{"compound": "AgCuRb2C4", "space_group": "I4/mmm", "method": "r²SCAN", "volume [A^3/atom]": 25.8}
{"compound": "CaOs2P2", "space_group": "I4/mmm", "system": "no spin", "method": "r2SCAN+rVV10", "volume [A^3/atom]": 16.0}